the reaction Rh(CH2CHCH2)(CO)2* → Rh(CH2CHCH2)(CO)* + CO* on Rh(211) precovered with 7.5 O per nm² (1.07 nm² cell) was studied in harmonic transition-state theory on rev-vdW-DF2 (remark: this method missed its lab check on clean surfaces' barriers; the layer rearranges into a higher form than its reference, and a lower one may exist; may be too fast, as any rise to the separated fragments isn't counted), where its base-10 logarithm of the forward reaction rate constant in s⁻¹ at 200 °C equals 10.3, its base-10 logarithm of the forward reaction rate constant in s⁻¹ at 300 °C equals 10.8, its base-10 logarithm of the forward reaction rate constant in s⁻¹ at 400 °C equals 11.3 and its log10 of the unblocked reaction probability per gas-surface encounter at 300 °C (no blocking by the layer) equals 0.0.
the reaction CH3CH(CH3)OH* → CH3C(CH3)OH* + H* on Ru(0001) precovered with 1.3 dmpd per nm² (1.59 nm² cell, dmpd: 2,4-dimethylpentadienyl) was studied in harmonic transition-state theory on r2SCAN+rVV10//rev-vdW-DF2 (remark: the same calculation in rev-vdW-DF2 missed its lab check on clean surfaces' barriers; may be too fast, as any rise to the separated fragments isn't counted), where its base-10 logarithm of the forward reaction rate constant in s⁻¹ at 200 °C equals 5.4, its base-10 logarithm of the forward reaction rate constant in s⁻¹ at 300 °C equals 6.6 and its base-10 logarithm of the forward reaction rate constant in s⁻¹ at 400 °C equals 7.4.
Within harmonic transition-state theory on optB88-vdW//rev-vdW-DF2, the reaction Ir(cod)(Cp)* → Ir(cod)* + (Cp)* on Ir(211) precovered with 7.7 O per nm² (1.82 nm² cell, cod: 1,5-cyclooctadiene) (remark: the same calculation in rev-vdW-DF2 missed its lab check on clean surfaces' barriers; DFT didn't follow the whole path; may be too fast, as any rise to the separated fragments isn't counted) is found to have a base-10 logarithm of the forward reaction rate constant in s⁻¹ at 200 °C of 3.0, a base-10 logarithm of the forward reaction rate constant in s⁻¹ at 300 °C of 4.6 and a base-10 logarithm of the forward reaction rate constant in s⁻¹ at 400 °C of 5.8.